Computed values

According to QSGW, H2Mg2O3 (P-3m1) has a calculated smallest direct gap of 8.226 eV.
According to DFT (r2SCAN), CsUZrTe5 (Pmma) (+0.75% shear strain between [001] and [010]) has a density of states within about 0.4 eV of the Fermi level of 0.527 states/eV per atom, a spin polarisation near the Fermi level of 49.58 %, a largest spin moment on one atom of 2.281 μB, an energy relative to the unstrained cell of 0.044 meV/atom and a shear stress of 0.051 GPa.
At the DFT (PBEsol) level, PbRhO3 (P63/mmc) (remark: without LO-TO splitting) shows a top optical phonon of 628 cm⁻¹.
According to r²SCAN+D3(BJ), PtV2Se6 (C2/m) (spins ferromagnetic) has a lattice constant a of 13.03 Å, a lattice constant b of 3.496 Å, a lattice constant c of 8.426 Å, a density of 6.878 g/cm³, a mean distance to the nearest neighbour of 2.471 Å and a β of the conventional cell of 104.1 °.
According to rev-vdW-DF2, NbS2 (P-6m2) has a density of states within about 0.2 eV of the Fermi level of 0.892 states/eV per atom and a mean Fermi velocity of 2.363 10⁵ m/s.
At the vdW-DF-cx level, TaTiW4 (C2/m) (+1.6% uniaxial strain along [010]) shows a calculated band gap of 0.00 eV.
At the PET-OMat-S (machine-learned potential) level, Ag2CuAl2 (C2/m) shows an energy of formation of -0.07 eV per atom.
According to optB88-vdW, ZrIrAs (P42/mmc) (remark: doubtful: it includes the strain energy of another functional's geometry) has an energy relative to the F-43m order of 338.1 meV/atom.